Within scalar-relativistic CCSD(T), an isolated neutral Mn–Ta atom pair (lowest electronic state found, relative to the separate atoms) (remark: not checked against measurements; lacks spin-orbit coupling, which matters here) is found to have a pair interaction energy at an interatomic distance of 1 Å of 118.6 eV, a pair interaction energy at an interatomic distance of 1.5 Å of 4.089 eV and a pair interaction energy at an interatomic distance of 1.6 Å of 1.319 eV.

Within scalar-relativistic r2SCAN, an isolated neutral N–Hg atom pair (lowest electronic state found, relative to the separate atoms) (remark: not checked against measurements) is found to have a pair interaction energy at an interatomic distance of 0.5 Å of 882.8 eV, a pair interaction energy at an interatomic distance of 0.6 Å of 489.4 eV, a pair interaction energy at an interatomic distance of 0.7 Å of 279.4 eV, a pair interaction energy at an interatomic distance of 0.8 Å of 165.1 eV, a pair interaction energy at an interatomic distance of 0.9 Å of 100.4 eV and a pair interaction energy at an interatomic distance of 1 Å of 62.00 eV.

Within scalar-relativistic LDA, an isolated neutral S–Sb atom pair (lowest electronic state found, relative to the separate atoms) (remark: not checked against measurements) is found to have a pair interaction energy at an interatomic distance of 1.2 Å of 57.94 eV, a pair interaction energy at an interatomic distance of 1.3 Å of 37.52 eV, a pair interaction energy at an interatomic distance of 1.4 Å of 23.14 eV, a pair interaction energy at an interatomic distance of 1.5 Å of 13.10 eV, a pair interaction energy at an interatomic distance of 1.6 Å of 6.237 eV and a pair interaction energy at an interatomic distance of 1.8 Å of -1.298 eV.

an isolated neutral Cu–Nb atom pair (lowest electronic state found, relative to the separate atoms) was studied in scalar-relativistic ωB97M-V (remark: not checked against measurements), where its pair interaction energy at an interatomic distance of 0.7 Å equals 554.4 eV, its pair interaction energy at an interatomic distance of 0.8 Å equals 315.4 eV, its pair interaction energy at an interatomic distance of 0.9 Å equals 188.1 eV, its pair interaction energy at an interatomic distance of 1 Å equals 115.6 eV, its pair interaction energy at an interatomic distance of 1.1 Å equals 71.92 eV and its pair interaction energy at an interatomic distance of 1.2 Å equals 44.79 eV.

an isolated pair of neutral Rb and Tc atoms (lowest electronic state found, relative to the separate atoms) was studied in scalar-relativistic ωB97M-V (remark: not checked against measurements), where its pair interaction energy at an interatomic distance of 0.3 Å equals 9773.2 eV, its pair interaction energy at an interatomic distance of 0.4 Å equals 4636.4 eV, its pair interaction energy at an interatomic distance of 0.45 Å equals 3320.4 eV, its pair interaction energy at an interatomic distance of 0.5 Å equals 2367.2 eV, its pair interaction energy at an interatomic distance of 0.6 Å equals 1299.9 eV and its pair interaction energy at an interatomic distance of 0.7 Å equals 778.2 eV.

Within scalar-relativistic r2SCAN, an isolated neutral Fe–Os atom pair (lowest electronic state found, relative to the separate atoms) (remark: not checked against measurements) is found to have a pair interaction energy at an interatomic distance of 0.3 Å of 10788.9 eV, a pair interaction energy at an interatomic distance of 0.35 Å of 7139.8 eV, a pair interaction energy at an interatomic distance of 0.4 Å of 4824.6 eV, a pair interaction energy at an interatomic distance of 0.45 Å of 3365.0 eV, a pair interaction energy at an interatomic distance of 0.5 Å of 2413.3 eV and a pair interaction energy at an interatomic distance of 0.6 Å of 1299.9 eV.

Within scalar-relativistic CCSD(T), an isolated neutral K–Rh atom pair (lowest electronic state found, relative to the separate atoms) (remark: not checked against measurements) is found to have a pair interaction energy at an interatomic distance of 1.4 Å of 17.12 eV, a pair interaction energy at an interatomic distance of 1.5 Å of 10.11 eV, a pair interaction energy at an interatomic distance of 1.6 Å of 5.666 eV, a pair interaction energy at an interatomic distance of 1.8 Å of 1.318 eV and a pair interaction energy at an interatomic distance of 2 Å of -0.045 eV.

an isolated neutral Y–Cd atom pair (lowest electronic state found, relative to the separate atoms) was studied in scalar-relativistic LDA (remark: not checked against measurements), where its pair interaction energy at an interatomic distance of 1.3 Å equals 60.57 eV, its pair interaction energy at an interatomic distance of 1.4 Å equals 41.15 eV, its pair interaction energy at an interatomic distance of 1.5 Å equals 28.06 eV, its pair interaction energy at an interatomic distance of 1.6 Å equals 19.23 eV, its pair interaction energy at an interatomic distance of 1.8 Å equals 9.065 eV and its pair interaction energy at an interatomic distance of 2 Å equals 4.132 eV.

Within scalar-relativistic ωB97M-V, an isolated neutral He–Y atom pair (lowest electronic state found, relative to the separate atoms) (remark: not checked against measurements) is found to have a pair interaction energy at an interatomic distance of 1.3 Å of 7.309 eV, a pair interaction energy at an interatomic distance of 1.4 Å of 4.914 eV, a pair interaction energy at an interatomic distance of 1.5 Å of 3.303 eV, a pair interaction energy at an interatomic distance of 1.6 Å of 2.236 eV, a pair interaction energy at an interatomic distance of 1.8 Å of 1.088 eV and a pair interaction energy at an interatomic distance of 2 Å of 0.614 eV.

an isolated neutral Be–Ar atom pair (lowest electronic state found, relative to the separate atoms) was studied in scalar-relativistic PBE0 (remark: not checked against measurements), where its pair interaction energy at an interatomic distance of 0.07 Å equals 9332.5 eV, its pair interaction energy at an interatomic distance of 0.1 Å equals 5549.0 eV, its pair interaction energy at an interatomic distance of 0.125 Å equals 3916.0 eV, its pair interaction energy at an interatomic distance of 0.15 Å equals 2911.5 eV, its pair interaction energy at an interatomic distance of 0.2 Å equals 1785.4 eV and its pair interaction energy at an interatomic distance of 0.25 Å equals 1180.7 eV.

an isolated neutral Ca–Ba atom pair (lowest electronic state found, relative to the separate atoms) was studied in scalar-relativistic r2SCAN (remark: not checked against measurements; the basis may hold a barely bound electron too tightly), where its pair interaction energy at an interatomic distance of 0.6 Å equals 1053.0 eV.

Within scalar-relativistic MP2, an isolated neutral Se–Nb atom pair (lowest electronic state found, relative to the separate atoms) (remark: not checked against measurements) is found to have a pair interaction energy at an interatomic distance of 0.9 Å of 258.5 eV, a pair interaction energy at an interatomic distance of 1 Å of 167.7 eV, a pair interaction energy at an interatomic distance of 1.1 Å of 109.2 eV, a pair interaction energy at an interatomic distance of 1.3 Å of 45.47 eV, a pair interaction energy at an interatomic distance of 1.4 Å of 27.93 eV and a pair interaction energy at an interatomic distance of 1.5 Å of 16.06 eV.

an isolated neutral Be–Y atom pair (lowest electronic state found, relative to the separate atoms) was studied in scalar-relativistic ωB97M-V (remark: not checked against measurements), where its pair interaction energy at an interatomic distance of 2.4 Å equals 0.138 eV.

Within scalar-relativistic Hartree-Fock, an isolated neutral Be–Zn atom pair (lowest electronic state found, relative to the separate atoms) (remark: not checked against measurements) is found to have a pair interaction energy at an interatomic distance of 0.8 Å of 56.26 eV, a pair interaction energy at an interatomic distance of 0.9 Å of 36.63 eV, a pair interaction energy at an interatomic distance of 1 Å of 25.09 eV, a pair interaction energy at an interatomic distance of 1.1 Å of 17.85 eV, a pair interaction energy at an interatomic distance of 1.2 Å of 13.05 eV and a pair interaction energy at an interatomic distance of 1.3 Å of 9.566 eV.

an isolated pair of neutral Ga and Cs atoms (lowest electronic state found, relative to the separate atoms) was studied in scalar-relativistic Hartree-Fock (remark: not checked against measurements), where its pair interaction energy at an interatomic distance of 2.2 Å equals 3.597 eV, its pair interaction energy at an interatomic distance of 2.4 Å equals 1.909 eV, its pair interaction energy at an interatomic distance of 2.6 Å equals 0.934 eV and its pair interaction energy at an interatomic distance of 2.8 Å equals 0.387 eV.

Within scalar-relativistic r2SCAN, an isolated pair of neutral Se and Mo atoms (lowest electronic state found, relative to the separate atoms) (remark: not checked against measurements) is found to have a pair interaction energy at an interatomic distance of 0.7 Å of 671.1 eV, a pair interaction energy at an interatomic distance of 0.8 Å of 413.7 eV, a pair interaction energy at an interatomic distance of 0.9 Å of 264.3 eV, a pair interaction energy at an interatomic distance of 1 Å of 170.7 eV, a pair interaction energy at an interatomic distance of 1.1 Å of 110.5 eV and a pair interaction energy at an interatomic distance of 1.2 Å of 71.70 eV.